Calculated properties

monoclinic HfO2 (P21/c), Sc on Hf's site next to Si on Hf's site, charge -1, atom: O with 1 Si at 1.63 Å, 1 Hf at 2.04 Å and 1 Sc at 2.17 Å, 1.6 Å from the defect
functional: HSE06 ΔSCF on r²SCAN geometries
remark: such values missed their lab check
O 1s BE shift referenced to the same crystallographic site in the pristine host: 0.61 eV
O 1s XPS chemical shift vs. the mean of all oxygen sites in the defect-free crystal: 0.35 eV